DFT results

Compound	Case	Theory	Remark	Core-level Ru 3d5/2 binding energy (from the Fermi level, calibrated to one measured line) [eV]	Core-level Ru 3d5/2 binding-energy shift (relative to the substrate's own line) [eV]
Ru(0001)-p(2×2)-O (θ = 1/4, hcp sites)	surface Ru atom (bonded to O and 9 Ru, and to C of the adsorbate; 1.1 Å below the adsorbate-free surface's top heavy atom) beside the adsorbed product of the step Pt(MeCp)Me3 → C9H15Pt* + H* (Pt(MeCp)Me3 dissociates at a C-H bond of the ring's methyl), adsorbed at a surface density of 0.99 × 10¹⁴ per cm²	PBEsol ΔSCF on r2SCAN+rVV10 geometries	its lab check passed, but had no case like this; the product may have lower forms	280.12	0.12